First-principles data

Compound	Case	Functional	Remark	7th highest harmonic eigenfrequency of the guest with the glass immobilised [cm⁻¹]	8th highest harmonic eigenfrequency of the guest with the glass immobilised [cm⁻¹]	9th highest harmonic eigenfrequency of the guest with the glass immobilised [cm⁻¹]
organosilicate glass (SiCOH) with two methyl groups to three Si (modelled as Si27C18O45H54)	one CO2 molecule, at one cell's lowest site, centred 2.53 Å from the nearest atom of the undisturbed glass, closest contact O to H 2.45 Å, at rest	r2SCAN+rVV10	the glass is a bond-switching model	100	80	60